Within rev-vdW-DF2, Bi5Ga6Sb (space group Cm) (-1.5% uniaxial strain along [010]) (remark: doubtful) is found to have an electronic DOS in a window of about ±0.4 eV centered on the Fermi energy of 0.103 states/eV per atom.

Within DFT-r2SCAN, O8PbRu3 (space group Cmmm) (-0.5% biaxial strain in the (001) plane) is found to have an electronic DOS in a window of about ±0.4 eV centered on the Fermi energy of 0.580 states/eV per atom.

Within DFT-PBEsol, AgMgN (space group Pnma) (+1.6% uniaxial strain along [100], other dimensions held) is found to have an electronic DOS in a window of about ±0.4 eV centered on the Fermi energy of 0.171 states/eV per atom, an E(ε) − E(0) of 1.418 meV per atom and a uniaxial stress (+ tensile, − compressive) of 2.319 GPa.

Within DFT-r2SCAN, HfO4S4W3 (space group Cmmm) is found to have an electronic DOS in a window of about ±0.4 eV centered on the Fermi energy of 0.362 states/eV per atom.

HfVN2 (space group P3m1) was studied in DFT-r2SCAN, where its electronic DOS in a window of about ±0.4 eV centered on the Fermi energy equals 0.542 states/eV per atom.

V3N5 (space group Cmcm) (on the lattice of Ta3N5) was studied in DFT-PBEsol, where its electronic DOS in a window of about ±0.4 eV centered on the Fermi energy equals 0.161 states/eV per atom.

C2GeTi3 MAX phase (at 4.5 GPa) was studied in DFT-r2SCAN, where its electronic DOS in a window of about ±0.4 eV centered on the Fermi energy equals 0.296 states/eV per atom.

Within optB88-vdW, Nb2Se7TeW2 (space group Pm) is found to have an electronic DOS in a window of about ±0.4 eV centered on the Fermi energy of 0.482 states/eV per atom.

Within DFT-r2SCAN, Ge2MoSi2W (space group Amm2) is found to have an electronic DOS in a window of about ±0.4 eV centered on the Fermi energy of 0.137 states/eV per atom.

TiCo6Ge6 (space group P6/mmm) (-1% biaxial strain in the (11-20) plane) was studied in TPSS, where its electronic DOS in a window of about ±0.4 eV centered on the Fermi energy equals 0.700 states/eV per atom.

Within LAK, RuCo4Si10 (space group R-3m) (-3% uniaxial strain along [0001]) is found to have an electronic DOS in a window of about ±0.4 eV centered on the Fermi energy of 0.358 states/eV per atom.

CoPt3Si8 (space group Cmmm) (on the lattice of CoNi3Si8) was studied in DFT-PBEsol, where its electronic DOS in a window of about ±0.4 eV centered on the Fermi energy equals 0.132 states/eV per atom.

PbSi5Ge6 (space group P3m1) was studied in DFT-PBE, where its electronic DOS in a window of about ±0.4 eV centered on the Fermi energy equals 0.123 states/eV per atom.

O6ReW (space group Cmmm) (on the lattice of WMoO6) was studied in revTPSS, where its electronic DOS in a window of about ±0.4 eV centered on the Fermi energy equals 0.212 states/eV per atom.

Within DFT (LDA), Hf5N7Zr2 (space group C2/m) (at 6 GPa) is found to have an electronic DOS in a window of about ±0.4 eV centered on the Fermi energy of 0.300 states/eV per atom.

Within DFT-PBE, MgCdC12 (space group P6/mmm) (at 10 GPa) (remark: doubtful) is found to have an electronic DOS in a window of about ±0.4 eV centered on the Fermi energy of 0.157 states/eV per atom.

Mo2NbS8W (space group Pmm2) (-2% uniaxial strain along [010]) was studied in rev-vdW-DF2, where its electronic DOS in a window of about ±0.4 eV centered on the Fermi energy equals 0.241 states/eV per atom, its E(ε) − E(0) equals 1.808 meV per atom and its uniaxial stress (+ tensile, − compressive) equals -1.413 GPa.

Within DFT-PBE, NbO4Zr (space group Pmn21) is found to have an electronic DOS in a window of about ±0.4 eV centered on the Fermi energy of 0.402 states/eV per atom.

GeSi3W2 (space group I41md) (+2% uniaxial strain along [001]) was studied in DFT-PBE, where its electronic DOS in a window of about ±0.4 eV centered on the Fermi energy equals 0.181 states/eV per atom.

Within DFT-r2SCAN, PRu2 (space group Pnma) is found to have an electronic DOS in a window of about ±0.4 eV centered on the Fermi energy of 0.838 states/eV per atom.

Within WC, Au3InO2 (space group Pmma) is found to have an electronic DOS in a window of about ±0.4 eV centered on the Fermi energy of 0.201 states/eV per atom.

Mn2FePtNi12 (space group Pmmm) was studied in PW91, where its electronic DOS in a window of about ±0.4 eV centered on the Fermi energy equals 1.112 states/eV per atom, its spin polarisation near the Fermi level equals -25.61 % and its largest local magnetic moment (spin contribution) equals 3.160 Bohr magnetons.

CoIrRu2Si8 (space group R-3m) was studied in DFT-PBE, where its electronic DOS in a window of about ±0.4 eV centered on the Fermi energy equals 0.439 states/eV per atom.

H4HfZr (space group R-3m) was studied in DFT-PBE, where its electronic DOS in a window of about ±0.4 eV centered on the Fermi energy equals 0.291 states/eV per atom.

Ga4Al2N5P (space group P3m1) was studied in DFT-PBE, where its electronic DOS in a window of about ±0.4 eV centered on the Fermi energy equals 0.052 states/eV per atom.

Within DFT-PBE, AlCo8Ta3 (space group R3m) (at 15 GPa) is found to have an electronic DOS in a window of about ±0.4 eV centered on the Fermi energy of 1.259 states/eV per atom, a spin polarisation near the Fermi level of -12.59 % and a largest local magnetic moment (spin contribution) of 0.313 Bohr magnetons.

Within DFT-PBE, Nb3Se8Ta (space group P2/m) (-0.75% uniaxial strain along [100]) is found to have an electronic DOS in a window of about ±0.4 eV centered on the Fermi energy of 0.646 states/eV per atom.

C3N5Zr8 (space group C2/m) (C2/m order with 54% unlike pairs) was studied in RPBE, where its electronic DOS in a window of about ±0.4 eV centered on the Fermi energy equals 0.270 states/eV per atom.

CoNiSi4 (space group C2/m) (-1.6% biaxial strain in the (001) plane) was studied in DFT-r2SCAN, where its electronic DOS in a window of about ±0.4 eV centered on the Fermi energy equals 0.161 states/eV per atom.

Within DFT-PBEsol, HfFe6Ge6 (space group P6/mmm) (no spin) (remark: doubtful) is found to have an electronic DOS in a window of about ±0.4 eV centered on the Fermi energy of 1.372 states/eV per atom.

Co2NiRuSi8 (space group Cmmm) (-1% biaxial strain in the (001) plane) was studied in DFT-PBE, where its electronic DOS in a window of about ±0.4 eV centered on the Fermi energy equals 0.327 states/eV per atom.

Within DFT-PBEsol, Al2As4ScY (space group R-3m) is found to have an electronic DOS in a window of about ±0.4 eV centered on the Fermi energy of 0.283 states/eV per atom.